| Crystal | Space group | Functional | Colour CIELAB (L*) | Colour CIELAB (a*) | Colour CIELAB (b*) | Colour CIELAB (C*) |
|---|---|---|---|---|---|---|
| Sr₅Mg₃ | P4/mmm | DFT (r2SCAN) | 77 | 12 | -2 | 12 |